Computed values

crystal	symmetry	case	functional	result
Pt8In	I4/mmm	(301) surface	the study of adsorption in HSE06 (starting from r2SCAN's structures)	adsorption energy E_ads of H at the HSE06 level -0.687 eV; HSE06 adsorption energy of CO -1.88 eV; HSE06 adsorption energy difference E_ads(H) − E_ads(CO) 1.19 eV
Y(NO3)3	P21/c	-	r2SCAN+rVV10	modulus of rigidity (G) 15 GPa; modulus of elasticity 39 GPa